Calculated properties

At the optB86b-vdW level, MgRuCoGe [F-43m] (remark: doubtful: it includes the strain energy of another functional's geometry) shows a formation energy of -0.16 eV per atom.